Computed values

When interstitial Pb in PbTiO3 in C2/c is calculated with r²SCAN with HSE06 band edges (remark: further charges may be stable), the ZPL energy for hole capture by the +1 charge state is 2.30 eV, the lattice reorganization energy λ (h⁺ capture, initial q = +1) is 0.57 eV, the Eem (radiative h⁺ capture, initial charge +1) is 1.73 eV and the emission FWHM at room temperature for hole capture in charge state +1 is 0.45 eV.

When the (10-1) Ca2Mg2As3 surface in C2/m (outermost layer Mg, subsurface CaAs2, from the bulk band edges) is calculated with DFT-r2SCAN, the electron affinity (EA) is 2.86 eV.

We ran DFT-HSE06 on copper diffusing interstitially in diamond-cubic carbon (net charge 0, unpaired electrons: 1) and found that its migration barrier in all three dimensions is 0.15 eV.

When F on O's site next to interstitial H in HfO2 in Pca21 is calculated with DFT-r2SCAN, the charge-state transition level (2+/0) referenced to the VBM is 2.99 eV and the charge-state transition level (0/2−) referenced to the VBM is 4.52 eV.

We ran DFT-HSE06 on Ti_In-N_O in c-indium(III) oxide (remark: N_O–Ti_In(+5) may not be converged) and found that its binding energy of the complex (> 0 is attractive) for N_O^4+ + Ti_In^+ ⇌ (N_O–Ti_In)^5+ is -1.15 eV.

We ran r²SCAN+rVV10 with HSE06 band edges on the point defect As_i in Al2SbAs in I-42d and found that its charge-state transition level (2+/+) referenced to the VBM is 0.12 eV, its charge-state transition level (2+/+) under the CBM is 1.71 eV, its charge-state transition level (0/−) referenced to the VBM is 0.83 eV and its charge-state transition level (0/−) under the CBM is 1.00 eV.

We ran DFT-r2SCAN on the (010) ZrTa2C surface in Cmmm (outermost layer Ta, subsurface ZrC) and found that its E_vac − EF is 3.87 eV.

We ran r²SCAN+rVV10 with HSE06 band edges on the point defect F_Te in Au3NbTe4 in P-43m and found that its charge-state transition level (+/0) referenced to the VBM is 0.92 eV, its charge-state transition level (+/0) under the CBM is 0.65 eV, its charge-state transition level (0/−) referenced to the VBM is 1.10 eV and its charge-state transition level (0/−) under the CBM is 0.47 eV.